Calculated properties

substitutional hafnium (Hf_Ga) with additional hydrogen near the a-Al2O3/a-InGaZnO4 heterointerface, in the amorphous InGaZnO4, 3.8 Å away from interface 1
functional: r2SCAN meta-GGA
remark: one site in one model; includes a wider rearrangement of the stack; not checked against measurements
passivation reaction energy (negative if exothermic) exchanging atoms with H2 molecules (Fermi level at mid-gap of amorphous InGaZnO4): -1.66 eV

an O vacancy with added H near the interface of amorphous Al2O3 on bixbyite In2O3(001), 4.7 Å into the bixbyite In2O3 from interface 1
functional: r2SCAN meta-GGA
remark: one site in one model; the passivant doesn't stay bonded at the defect; its depth differs with its charge; not checked against measurements
passivation reaction energy (negative if exothermic) exchanging atoms with H2 molecules (Fermi level at mid-gap of bixbyite In2O3): -0.66 eV